{"compound": "Y4IrTe2S", "space_group": "P2/m", "method": "r²SCAN+rVV10", "C44 [GPa]": 51.0, "C55 [GPa]": 39.9, "C66 [GPa]": 39.6, "C15 [GPa]": -11.6, "C25 [GPa]": 15.6, "C35 [GPa]": -2.8}
{"compound": "yttrium cobalt nickel arsenide Y2CoNi3As4", "space_group": "P-4m2", "method": "r2SCAN", "C11 [GPa]": 185, "C12 [GPa]": 92.0, "C13 [GPa]": 107, "C33 [GPa]": 203, "C44 [GPa]": 66.3, "C66 [GPa]": 53.8}
{"compound": "C7H8BrCuNO", "space_group": "P-1", "method": "r²SCAN+rVV10", "C11 [GPa]": 16.9, "C12 [GPa]": 7.0, "C13 [GPa]": 8.4, "C22 [GPa]": 33.9, "C23 [GPa]": 9.4, "C33 [GPa]": 37.8}
{"compound": "Sr-Cu-Au compound Sr4CuAu3", "space_group": "Pmm2", "method": "r2SCAN", "C11 [GPa]": 56.7, "C12 [GPa]": 31.3, "C13 [GPa]": 26.6, "C22 [GPa]": 64.6, "C23 [GPa]": 28.9, "C33 [GPa]": 57.8}
{"compound": "zinc scandium indium oxide ZnScInO4", "space_group": "Imma", "method": "r2SCAN", "C11 [GPa]": 270, "C12 [GPa]": 95.0, "C13 [GPa]": 117, "C22 [GPa]": 263, "C23 [GPa]": 128, "C33 [GPa]": 228}
{"compound": "Ca-Ag-Sn compound Ca3Ag2Sn4", "space_group": "C2/m", "method": "r2SCAN", "C44 [GPa]": 23.4, "C55 [GPa]": 15.4, "C66 [GPa]": 39.8, "C15 [GPa]": 0.8, "C25 [GPa]": 3.1, "C35 [GPa]": -5.1}
{"compound": "Sc5ZrIr6", "space_group": "Immm", "method": "r2SCAN", "remark": "elastically unstable", "C11 [GPa]": 291, "C12 [GPa]": 136, "C13 [GPa]": 118, "C22 [GPa]": 272, "C23 [GPa]": 136, "C33 [GPa]": 291}
{"compound": "gadolinium pyrogermanate", "space_group": "P1", "method": "r2SCAN", "C11 [GPa]": 197, "C12 [GPa]": 80.7, "C13 [GPa]": 64.4, "C22 [GPa]": 228, "C23 [GPa]": 88.1, "C33 [GPa]": 209}